Simulation summary

Compound & Space group & Case & expt. & Functional & Remark & Calculated band gap [eV] \\
\hline
Hg$_{2}$S$_{5}$Zn$_{3}$ & No. 160 & (11$\bar{2}$0) slab, slab thickness = 3.9 Å & - & DFT (PBEsol) & - & 2.00 \\
As$_{2}$HgO$_{6}$ & No. 162 & - & - & GW (G₀W₀@PBE) & - & 1.89 \\
AlAs$_{2}$In$_{4}$Sb$_{3}$ & No. 160 & (11$\bar{2}$0) slab, slab thickness = 6.8 Å & - & HSEsol & - & 0.79 \\
HfNi$_{2}$Sn$_{2}$Ti & No. 31 & (110) slab, slab thickness = 3.8 Å & - & DFT (PBE) & doubtful: the gap is so narrow that the bands may be crossed or inverted & 0.14 \\
GeSi$_{3}$ & No. 12 & - & - & GLLB-SC & - & 0.86 \\
TaS$_{2}$ (tantalum(IV) sulfide) & No. 166 & two-dimensional crystal, 1L & - & r2SCAN+D3(BJ) & - & 0.00 \\
Sb$_{2}$S$_{3}$ (antimony(III) sulfide) & No. 166 & two-dimensional crystal, 1L & bulk Sb2S3 (orthorhombic, Pnma): band gap 1.72 eV (298 K, direct) & optB88-vdW & - & 0.79 \\
BaSrTi$_{2}$O$_{6}$ (BST 50/50) & No. 123 & - & Ba0.5Sr0.5TiO3 (alloy, Pm-3m): optical gap 3.2 eV (film, spin-coated at 8000 rpm on Si, annealed at 850 C, Tauc plot from reflectance) & AM05 & - & 1.80 \\
MoS2 & - & sheet & - & optB86b-vdW & - & 1.68 \\
SiO2 & C2221 & - & SiO2 (amorphous): band gap 8.9 eV (approximate) & HSEsol & - & 7.49 \\
Al$_{2}$CaPb$_{2}$Zr & No. 107 & (100) slab, slab thickness = 4.3 Å & - & DFT-LDA & - & 0.00 \\
rock-salt CsBr & Fm-3m & - & CsBr (CsCl type, Pm-3m): band gap 7.3 eV (mostly low-temperature values) & DFT (PBE) & - & 4.47 \\
BaNbS3 & P63/mmc & - & - & LAK & - & 0.00 \\
ScSn$_{3}$ & No. 194 & (0001) slab, slab thickness = 8.4 Å & - & vdW-DF-cx & - & 0.00 \\
ilmenite-type magnesium metastannate & No. 148 & (0001) slab, slab thickness = 9.3 Å & MgSnO3 (phase not stated): optical gap 3.38 eV (film, direct allowed, spray-deposited from 1:1 Mg:Sn solution, annealed at 500 C, Tauc plot) & DFT (PBE) & - & 3.26 \\
Br$_{8}$Li$_{6}$V & No. 225 & - & - & DFT (PBE) & - & 1.43 \\